DFT results

1. HZO [P4̄m2]: PET-OMat-S (machine-learned potential) frequency of the lowest Γ-point optical mode (negative values denote imaginary frequencies) 73.49 cm-1
2. Li₃LaBi₂ [P3̄m1], -2% biaxial strain in the (0001) plane: PBE+D3(BJ) frequency of the lowest Γ-point optical mode (negative values denote imaginary frequencies) 66.13 cm-1
3. BaSrCrO3 [Imm2]: CHGNet 0.3.0 (machine-learned potential) (remark: not the ground state; doubtful: it relaxed to a cell whose proportions differ from the given one's by over 8%) frequency of the lowest Γ-point optical mode (negative values denote imaginary frequencies) 64.70 cm-1
4. InAlPAs [P3m1], -2.4% biaxial strain in the (0001) plane, other dimensions held: revPBE+D3(BJ) frequency of the lowest Γ-point optical mode (negative values denote imaginary frequencies) 54.70 cm-1
5. Sn₂N₂S [Immm]: revPBE frequency of the lowest Γ-point optical mode (negative values denote imaginary frequencies) -75.16 cm-1
6. A15 Nb3Pt [Pm-3n], at 4 GPa: PET-OMat-S (machine-learned potential) frequency of the lowest Γ-point optical mode (negative values denote imaginary frequencies) 107.5 cm-1
7. wurtzite HgS [P63mc], -3.6% uniaxial strain along [11-20], other dimensions held: BLYP frequency of the lowest Γ-point optical mode (negative values denote imaginary frequencies) 16.90 cm-1
8. HfTi₂TaO₈ [Pmmm]: SevenNet-l3i5 (machine-learned potential) frequency of the lowest Γ-point optical mode (negative values denote imaginary frequencies) -175.6 cm-1
9. chalcopyrite copper gallium selenide [I4̄2d], +1% uniaxial strain along [110]: MACE-MPA-0 (machine-learned potential) frequency of the lowest Γ-point optical mode (negative values denote imaginary frequencies) 64.12 cm-1
10. cubic gallium antimonide, +1.6% uniaxial strain along [001]: PBEsol frequency of the lowest Γ-point optical mode (negative values denote imaginary frequencies) 218.6 cm-1
11. C15 ZrMo₂ [Fd3̄m], +1.6% biaxial strain in the (001) plane: PET-OMat-S (machine-learned potential) frequency of the lowest Γ-point optical mode (negative values denote imaginary frequencies) 158.2 cm-1
12. MgZn3O4 [P3m1]: rigid-ion Morse (force field) frequency of the lowest Γ-point optical mode (negative values denote imaginary frequencies) 78.32 cm-1
13. BaFI [F4̄3m]: PBE+D3 (remark: doubtful) frequency of the lowest Γ-point optical mode (negative values denote imaginary frequencies) -65.16 cm-1
14. Al₃P₂As [Imm2]: LDA frequency of the lowest Γ-point optical mode (negative values denote imaginary frequencies) 107.1 cm-1, average electronic part of the relative permittivity 8.699
15. As₄S₃Te₃ [R3m]: PBE+D3(BJ) frequency of the lowest Γ-point optical mode (negative values denote imaginary frequencies) 15.19 cm-1
16. Bi₂SeTe₂ [R3m]: rev-vdW-DF2 frequency of the lowest Γ-point optical mode (negative values denote imaginary frequencies) 40.65 cm-1